According to PBE+D3, Ga4AlAs5 (Imm2) (under uniaxial strain of -2.25% in the [100] direction, other dimensions fixed) has a hole mass (harmonic mean over directions) of 0.108 m_e.